Simulation summary

Au3Ag2Sn [C2/m], -1.2% biaxial strain in the (001) plane by LDA (remark: doubtful) -> energy relative to the unstrained cell 3.712 meV/atom
PdNiGeSi [Pm], +4.5% biaxial strain in the (001) plane by PET-OMat-S (machine-learned potential) -> energy relative to the unstrained cell 29.00 meV/atom, mean in-plane stress, positive in tension 6.636 GPa